Computed values

crystal, symmetry, case, functional, remark, hole effective mass m_h* harmonically averaged over directions [m0]
monoclinic SiSSe, "P21/c, No. 14", uniaxial [001] strain of +2%, GLLB-SC, doubtful, 2.178